Calculated properties

Au2HgSiSSe3 [#8] by HSE => average nearest-neighbor distance at the 4-coordinate Au site 2.748 Å